Calculated properties

At the GGA-PBEsol level, TiTaC2 (titanium tantalum carbide) [Pmm2] shows a N(E) within ~0.2 eV of EF of 0.820 states/eV per atom and an average band velocity magnitude at EF of 2.762 10⁵ m/s.